Calculated properties

- GaAlSb₂ [#115], B-for-Ga substitution (B(Ga)), atomically ordered alloy: r2SCAN+rVV10 Bader charge on B for defect charge state q = 0 -0.30 e